DFT results

With HSE06, we obtain for an O vacancy near the interface of amorphous SiO2 on amorphous InGaZnO4 (model 2) (5.7 Å into the amorphous SiO2 from interface 2) (remark: one site in one model; shallow levels aren't counted; includes a wider rearrangement of the stack) a charge state stable throughout the band gap of amorphous InGaZnO4 of 2 e.